Computed values

MgHg4SeTe4 in R3m | r²SCAN | lowest Γ-point phonon frequency excluding acoustic modes (imaginary reported as negative): 16.29 1/cm
rhombohedral In₂Ga₂Al₃As₇ in R3m | PBEsol | lowest Γ-point phonon frequency excluding acoustic modes (imaginary reported as negative): 30.53 1/cm | isotropic average of the lattice thermal conductivity tensor at 300 K: 15.34 W/(m K) | κ_L perpendicular to c at 300 K: 18.66 W/(m K) | mean phonon thermal conductivity κ_ph at 300 K, excluding phonon-isotope scattering: 15.41 W/(m K)
orthorhombic CoTeI in Pmmn | LDA | lowest Γ-point phonon frequency excluding acoustic modes (imaginary reported as negative): 55.79 1/cm
CdHg4Zn3S8 in P3m1 | r²SCAN | lowest Γ-point phonon frequency excluding acoustic modes (imaginary reported as negative): 15.92 1/cm | isotropic average of the lattice thermal conductivity tensor at 300 K: 0.850 W/(m K) | κ_L perpendicular to c at 300 K: 1.029 W/(m K) | lattice thermal conductivity parallel to c (300 K): 0.493 W/(m K) | mean phonon thermal conductivity κ_ph at 300 K, excluding phonon-isotope scattering: 0.860 W/(m K)